DFT results

Zr4O5N2 in I4cm, #108 by r2SCAN meta-GGA -> electron DOS effective mass 0.85 m_0, NC (300 K) 2e+19 per cm³, gap to the next-higher conduction band 0.39 eV, mh* 1.9 m_0, valence band DOS mass 4.0 m_0, effective density of states in the valence band at 300 K 2e+20 per cm³